Calculated properties

| Formula | Space group | System | Method | Remark | Computed band-gap energy [eV] |
|---|---|---|---|---|---|
| WV2TiO10 | Pmn2_1, orthorhombic | - | DFT-HSE06 | - | 2.59 |
| WSTe | R3m, rhombohedral | - | optB88-vdW | - | 0.58 |
| MgKAs | P4/nmm, tetragonal | (100) slab, d_slab = 6.9 Å | HSE06@PBE | - | 1.12 |
| L12 Pt3Ni | - | - | DFT-PBE | not the ground state | 0.00 |